Calculations on the (111) ISF in cubic AsB (F-43m) (2% in-plane biaxial tension (strain)) with LDA on r²SCAN geometries (remark: not checked against measurements) yield a fault energy per unit area of 76.0 mJ/m². Calculations on the etch step (*O)2SiF2 + SF4(g) → (*O)SiF3 + *OSF3 (SF4 breaking the Si-O back bond; once the site has reacted with 1 HF) on α-cristobalite SiO2(101) surface with 4.9 single silanols/nm² (cell area 1.63 nm²) with HSE06-D3(BJ)//r²SCAN+rVV10 with a ωB97M-V cluster correction (remark: r2SCAN+rVV10 missed its lab check on barriers) yield an energy barrier from the adsorbed reactants to the transition state of 1.18 eV, a transition state energy ETS referenced to the free reactants of 0.72 eV, an Ea,rev of 0.25 eV and an overall activation energy (maximum energy increase from any state to any subsequent state) of 1.18 eV. Calculations on the reaction CH3NH* → CH3N* + H* on Co/Si-terminated CoSi2(110) with harmonic transition-state theory on optB88-vdW//rev-vdW-DF2 (remark: the same calculation in rev-vdW-DF2 missed its lab check on barriers) yield a log10 of the forward rate coefficient in s⁻¹ at 200 °C of 3.1, a log10 of the forward rate coefficient in s⁻¹ at 300 °C of 4.9, a log10 of the forward rate coefficient in s⁻¹ at 400 °C of 6.2 and a log10 of the site-normalized backward rate constant in s⁻¹ at unit coverages, 300 °C of 3.6. With optB88-vdW//rev-vdW-DF2, we obtain for surface-bound Al(CH3) on the (321) facet of molybdenum (supercell area of 1.11 nm²) (remark: not checked against measurements; a forced packing, past saturation) an adsorbate formation energy averaged over the layer, 13.5 nm⁻², with chemical potentials set by Al(s), CH4(g) and H2(g) of -0.11 eV. With r2SCAN meta-GGA, we obtain for a single interstitial In atom in a-Al2O3 (in charge state +1, mean value across supercells) (remark: a learned potential made the glass) a Bader charge of In at the transition state of migration of 0.75 e, a net spin moment at the migration saddle point of 0 μ_B, a shortest interatomic distance to In at the migration transition state of 2.13 Å and a strain energy of the amorphous host at the migration saddle point of 3.64 eV. Calculations on a free-standing (100) film of 6 cation layers cut from antipolar orthorhombic (Pbca) HfO2 (indexed on a 10.0 × 5.2 × 5.0 Å cell, bare) with r²SCAN+rVV10 (remark: not checked against measurements) yield a mean Bader charge of the cations in cation layer 1, counted inward from the surface and averaged over the two faces of 2.57 e, a mean Bader charge of the cations in cation layer 2, counted inward from the surface and averaged over the two faces of 2.65 e and a mean Bader charge of the cations in cation layer 3, counted inward from the surface and averaged over the two faces of 2.66 e. Calculations on an O atom (bonded to 2 In and 2 Zn at 1.93 to 2.17 Å) in In-Ga-Zn oxide (amorphous, 1:1:2 metal atomic ratio) (quenched sample no. 6, free of defects) with r2SCAN meta-GGA (remark: such values missed their lab check; a learned potential made the glass) yield a ¹⁷O C_Q of -1.08 MHz and an electric field gradient asymmetry parameter of 0.37. With r²SCAN+rVV10, we obtain for wurtzite-type GaN with indium substituted on 33.3% of the cation sites (film orientation (0001), +3% biaxial strain, Ga32In16N48 simulation cell, one quasi-random structure) (remark: not checked against measurements) a static relative permittivity εr normal to c at constant strain of 11.84 and a static k value along c at fixed strain of 12.51. Calculations on the gas-phase dissociation Zn(SiMe3)2⁺ → Zn(SiMe3) + SiMe3⁺ with ωB97M-V//ωB97X-D3(BJ) (remark: not checked against measurements) yield a 0 K dissociation energy of 1.93 eV. With optB88-vdW//rev-vdW-DF2, we obtain for the reaction dmpd* + O* → CH3C(CH2)CHC(CH2)CH2* + OH* on Ru(10-15) (dmpd: 2,4-dimethylpentadienyl) (remark: not checked against measurements) a reaction energy relative to isolated adsorbed species, without coadsorbate interactions of 0.40 eV. Calculations on I atom transfer from adsorbed SiI2N(CH3)2 to the Si-terminated C54-TiSi2(111) surface, leaving SiIN(CH3)2* with optB88-vdW//rev-vdW-DF2 (remark: not checked against measurements) yield a reaction energy relative to isolated adsorbed species, without coadsorbate interactions of 0.00 eV. Calculations on the reaction Si-H* + SiMe3(NMe2) → Si-SiMe3* + HNMe2 (SiMe3(NMe2) = (dimethylamino)trimethylsilane) on (2×1)-reconstructed Si(100) with each dimer capped by one NH2 and one H (NH2 groups all on the same side of the row) (1.18 nm² slab cell, gas phase at 10 Pa) with transition-state theory on optB88-vdW//r²SCAN+rVV10 (remark: r2SCAN+rVV10 missed its lab check on sticking probabilities; a higher saddle may lie on the way; the saddle covers only part of the step; with estimated vibrations) yield a lg(k/s⁻¹) for the reaction starting from the adsorbed state, 250 °C of -4.8.